{"compound": "ScGaAl2N4", "space_group": "No. 156", "system": "(0001) plane strained biaxially by -1%", "method": "PET-OMat-S (machine-learned potential)", "energy relative to the unstrained cell [meV/atom]": 2.573, "mean in-plane stress, positive in tension [GPa]": -3.530}
{"compound": "Sn6PbSi3", "space_group": "No. 8", "system": "under uniaxial strain of -4.5% in the [100] direction, other dimensions fixed", "method": "SevenNet-l3i5 (machine-learned potential)", "energy relative to the unstrained cell [meV/atom]": 14.08, "uniaxial stress, positive in tension [GPa]": -3.232}
{"compound": "Ga2BAs3", "space_group": "No. 44", "system": "biaxially strained by -3% in the (010) plane, cell otherwise fixed", "method": "DFT-PBE", "energy relative to the unstrained cell [meV/atom]": 23.80, "mean in-plane stress, positive in tension [GPa]": -6.586}
{"compound": "barium hexafluorostannate (BaSnF6)", "space_group": "No. 148", "system": "(0001) plane strained biaxially by -0.75%", "method": "DFT-PBE", "energy relative to the unstrained cell [meV/atom]": 0.483, "mean in-plane stress, positive in tension [GPa]": -0.500}
{"compound": "Sr2PdO3", "space_group": "No. 71", "system": "(100) plane strained biaxially by +1.5%", "method": "MACE-MPA-0 (machine-learned potential)", "energy relative to the unstrained cell [meV/atom]": 5.284, "mean in-plane stress, positive in tension [GPa]": 3.525}
{"compound": "gallium(III) arsenide (GaAs)", "system": "(110) plane strained biaxially by -2%", "method": "DFT-PBE", "remark": "doubtful: it includes the strain energy of another functional's geometry", "energy relative to the unstrained cell [meV/atom]": 21.03}
{"compound": "KInTe2", "space_group": "No. 140", "system": "(110) plane strained biaxially by +1.5%", "method": "PET-MAD-S 1.6 (machine-learned potential)", "energy relative to the unstrained cell [meV/atom]": 2.271, "mean in-plane stress, positive in tension [GPa]": 0.669}
{"compound": "Al3NPAs", "space_group": "No. 156", "system": "biaxially strained by -2.4% in the (0001) plane, cell otherwise fixed", "method": "DFT-PBE", "energy relative to the unstrained cell [meV/atom]": 14.11, "mean in-plane stress, positive in tension [GPa]": -5.262}
{"compound": "scandium aluminate (ScAlO3)", "space_group": "No. 12", "system": "ε_[100] = -1.5%, uniaxial", "method": "PET-OMat-S+D3(BJ) (machine-learned potential)", "energy relative to the unstrained cell [meV/atom]": 1.468, "uniaxial stress, positive in tension [GPa]": -2.726}
{"compound": "CsCl", "space_group": "Pm-3m", "system": "-4.5% biaxial strain in the (110) plane, other dimensions held", "method": "DFT (LDA)", "energy relative to the unstrained cell [meV/atom]": 29.70, "mean in-plane stress, positive in tension [GPa]": -3.750}
{"compound": "MoSiC2", "space_group": "P3m1", "system": "+0.8% biaxial strain in the (0001) plane", "method": "PET-OMat-S (machine-learned potential)", "energy relative to the unstrained cell [meV/atom]": 1.642, "mean in-plane stress, positive in tension [GPa]": 2.712}
{"compound": "zinc silicon nitride (ZnSiN2)", "space_group": "No. 166", "system": "strained +1.8% in shear between [0001] and [11-20]", "method": "DFT-PBEsol", "energy relative to the unstrained cell [meV/atom]": 0.564, "shear stress [GPa]": 1.168}
{"compound": "MgZrTiO5", "space_group": "No. 38", "system": "strained +4.5% in shear between [100] and [010]", "method": "CHGNet 0.3.0 (machine-learned potential)", "energy relative to the unstrained cell [meV/atom]": 4.449, "shear stress [GPa]": 2.465}
{"compound": "Hf3Nb5N8", "space_group": "No. 42", "system": "(001) plane strained biaxially by +3%", "method": "DFT-PBEsol", "energy relative to the unstrained cell [meV/atom]": 36.30, "mean in-plane stress, positive in tension [GPa]": 17.44}
{"compound": "Zn2SSe", "space_group": "R3m", "system": "+1.6% uniaxial strain along [0001]", "method": "DFT-PBE", "energy relative to the unstrained cell [meV/atom]": 1.585, "uniaxial stress, positive in tension [GPa]": 1.396}
{"compound": "Ti4Al2CN", "space_group": "P-3m1", "system": "-3.6% biaxial strain in the (10-10) plane", "method": "PET-OMAD-S (machine-learned potential)", "energy relative to the unstrained cell [meV/atom]": 34.61, "mean in-plane stress, positive in tension [GPa]": -12.37}
{"compound": "Pd2SeTe", "space_group": "P-6m2", "system": "-1% biaxial strain in the (0001) plane", "method": "PET-MAD-S 1.6 (machine-learned potential)", "energy relative to the unstrained cell [meV/atom]": 1.492, "mean in-plane stress, positive in tension [GPa]": -1.223}
{"compound": "BST50 (BaSrTi2O6)", "space_group": "No. 99", "system": "ε_[110] = -0.8%, uniaxial", "method": "PET-MAD-S 1.6+D3(BJ) (machine-learned potential)", "energy relative to the unstrained cell [meV/atom]": 0.691, "uniaxial stress, positive in tension [GPa]": -2.283}
{"compound": "Ti2SiGe", "space_group": "Pmmm", "system": "+1.5% biaxial strain in the (001) plane", "method": "PET-MAD-S 1.6 (machine-learned potential)", "energy relative to the unstrained cell [meV/atom]": 4.648, "mean in-plane stress, positive in tension [GPa]": 3.174}
{"compound": "Ti2N2O", "space_group": "No. 36", "system": "strained +2.4% in shear between [100] and [001]", "method": "DFT (LDA)", "energy relative to the unstrained cell [meV/atom]": 0.612, "shear stress [GPa]": 0.515}
{"compound": "zirconium dioxide (ZrO2)", "space_group": "No. 29", "system": "biaxially strained by +2% in the (001) plane, cell otherwise fixed", "method": "PET-MAD-S 1.6 (machine-learned potential)", "energy relative to the unstrained cell [meV/atom]": 13.11, "mean in-plane stress, positive in tension [GPa]": 8.508}
{"compound": "BaCaTi2O6", "space_group": "No. 25", "system": "ε_[010] = +4.5%, uniaxial", "method": "MACE-MPA-0 (machine-learned potential)", "energy relative to the unstrained cell [meV/atom]": 9.816, "uniaxial stress, positive in tension [GPa]": 6.156}
{"compound": "PZT 50/50 (Pb2ZrTiO6)", "space_group": "No. 25", "system": "(001) plane strained biaxially by -2.25%", "method": "SevenNet-0 (machine-learned potential)", "energy relative to the unstrained cell [meV/atom]": 4.822, "mean in-plane stress, positive in tension [GPa]": -2.086}
{"compound": "In2GaAlN4", "space_group": "No. 4", "system": "strained +1.5% in shear between [100] and [010]", "method": "PET-MAD-S 1.6 (machine-learned potential)", "energy relative to the unstrained cell [meV/atom]": 0.592, "shear stress [GPa]": 1.030}